| Crystal | Space group | System | Method | Work function φ [eV] |
|---|---|---|---|---|
| barium silicide (BaSi$_2$) | #191 | (10-10) surface plane, terminated by half a layer of Ba, with Si beneath | DFT-r2SCAN | 1.8 |
| (10-11)-oriented L11 PtCu surface | #166 | terminated by half a layer of Pt, with Cu beneath | DFT-r2SCAN | 5.2 |
| (100)-oriented Sr$_2$AuGa$_7$ surface | #99 | SrAuGa$_3$-terminated, with SrGa$_4$ beneath | DFT-r2SCAN | 3.8 |
| Tm2Au2In | P4/mbm | (110) surface, ending in half a plane of In over Tm | DFT-r2SCAN | 3.9 |